{"formula": "NiAl", "sg": "Pm3̄m", "case": "vacancy-mediated migration of Co, substitutional on the Ni site, paired with V_Ni", "xc": "RPBE on r2SCAN geometries", "local magnetic moment on Co in the transition state [μB]": 0.84}
{"formula": "V₂N", "sg": "P3̄1m", "case": "vacancy-mediated migration of Co, on the V sublattice, in a pair with one V vacancy", "xc": "HSE06 on r2SCAN geometries", "remark": "a hybrid on so coarse a k-mesh is unreliable in a metal", "local magnetic moment on Co in the most stable configuration [μB]": 1.82}
{"formula": "Ti₂N", "sg": "P4₂/mnm", "case": "Co on the N site (Co_N)", "xc": "r2SCAN", "Co magnetic moment [μB]": 0.0, "relaxation volume ΔV_rel [Å³]": 13.1, "nearest Co–Ti separation [Å]": 2.19}
{"formula": "Ti₅Si₃", "sg": "P6₃/mcm", "case": "vacancy-mediated migration of Co, substitutional on the Ti site, paired with V_Ti", "xc": "r2SCAN", "local magnetic moment on Co in the most stable configuration [μB]": 1.35, "ΔV_rel (ground state) [Å³]": -13.5, "closest Co-Ti contact in the lowest-energy structure [Å]": 2.52, "closest Co-Si contact in the lowest-energy structure [Å]": 2.54}
{"formula": "CdTe", "sg": "F4̄3m", "case": "cobalt on a cadmium site at a coherent twin boundary (CTB) on (111), ortho-twin, in the 0 charge state", "xc": "r2SCAN", "μ(Co) at the nearest site to the fault plane [μB]": 2.44, "local magnetic moment on Co in the bulk-like region away from the fault [μB]": 2.43}
{"formula": "RuTi", "sg": "Pm-3m", "case": "Co migration by the vacancy mechanism, on Ru's site, paired with a vacancy of Ru", "xc": "RPBE on r2SCAN geometries", "local magnetic moment on Co in the most stable configuration [μB]": 0.0}
{"formula": "Al", "sg": "Fm3̄m", "case": "substitutional-interstitial Co-O pair (Co on the Al site), supercell of 108 sites, d_pair = 2.10 Å, no host neighbors in common, CN(O–Al) = 3", "xc": "r2SCAN", "Co magnetic moment [μB]": 1.01, "O magnetic moment [μB]": 0.01}
{"formula": "Ti", "sg": "P6₃/mmc", "case": "substitutional Co (Co_Ti)", "xc": "optB86b-vdW on r2SCAN geometries", "Co magnetic moment [μB]": 0.28}